Computed values

zincblende ZnS (F4̄3m, no. 216), Pᵢ
functional: r2SCAN meta-GGA
remark: the spin is unsure; a lower state may be missing
m_loc(P), q = 0, PAW-sphere projection: 0.23 μ_B